DD-RSH-CAM gives the point defect Na_{Al} in ordered In0.125Al0.875N (Cm) (ordered alloy, Wyckoff position 2a, coordinated by 4 N at an average distance of 1.91 Å) a distance from the Na atom to its nearest neighbour, N (charge 0) of 2.21 Å and a displacement of the Na atom from the lattice site (charge 0) of 0.03 Å.